Calculated properties

| compound | space group | system | theory | remark | result |
|---|---|---|---|---|---|
| IrNi3GeSi3 | Pm | -1.5% biaxial strain in the (001) plane | PET-MAD-S 1.6 (machine-learned potential) | - | strain energy 5.038 meV per atom; average in-plane stress (σxx + σyy)/2 (tensile > 0) -4.261 GPa |
| Hf4Zr2NbN7 | C2/m | +3% uniaxial strain along [001] | MACE-MPA-0 (machine-learned potential) | - | strain energy 8.651 meV per atom; stress along the uniaxial loading direction (positive for tension) 7.685 GPa |
| P | - | sheet, +0.8% biaxial strain in its plane | revPBE | - | strain energy 1.133 meV per atom; average in-plane stress σ2D (+ tensile, − compressive) 0.579 N/m |
| Sc₈AlInN₁₀ | P2/m, no. 10 | (001) plane strained biaxially by +3% | DFT-LDA | doubtful | strain energy 28.97 meV per atom |
| PbV₂O₆ (lead metavanadate) | C2/m, no. 12 | (001) plane strained biaxially by +1.5%, remaining dimensions unchanged | rev-vdW-DF2 | - | strain energy 2.573 meV per atom; average in-plane stress (σxx + σyy)/2 (tensile > 0) 2.221 GPa |
| CuPt-ordered Ga₂AsSb | - | -3% axial strain in the [0001] direction | r2SCAN meta-GGA | - | strain energy 8.958 meV per atom; stress along the uniaxial loading direction (positive for tension) -3.623 GPa |
| SnPtS₄ | Imma, no. 74 | under +4.5% shear between [100] and [010] | PET-OMAD-S (machine-learned potential) | - | strain energy 2.749 meV per atom; shearing stress (τ) 0.866 GPa |
| HfTi₂VO₈ | Pmmm, no. 47 | -3% axial strain along [001] at fixed cross-section | CHGNet 0.3.0 (machine-learned potential) | - | strain energy 13.28 meV per atom; stress along the uniaxial loading direction (positive for tension) -13.03 GPa |